DFT results

Crystal  Case  Method  Remark  Areal density of Zn(film)–N(electrode) contacts [per nm²]  Shortest Zn(film)–N(electrode) distance [Å]  Interatomic distance averaged over Zn(film)···N(electrode) contacts [Å]  Areal density of Mg(film)–N(electrode) contacts [per nm²]  Shortest Mg(film)–N(electrode) distance [Å]  Interatomic distance averaged over Mg(film)···N(electrode) contacts [Å]
a shorted capacitor of wurtzite Zn0.67Mg0.33O (0001) between N-ended MoN(0001) electrodes  8 cation planes thick, ordered alloy with zigzag chains of the rarer cation, NiAs-type MoN strained to fit the film, abrupt single-domain model, at the interface that the polarization points toward  r2SCAN+rVV10  not checked against measurements; an electrode reconstructed  7.3  2.09  2.10  7.3  2.27  2.27